Computed values

r²SCAN predicts that monoclinic P21/c ZrO<sub>2</sub> co-doped with Y (6.25%) and Ta (6.25%) on the cation sublattice (stress-free, one quasi-random Zr28Y2Ta2O64 cell) (remark: not checked against measurements) has an average ion-clamped dielectric constant ε<sub>∞</sub> of 4.84.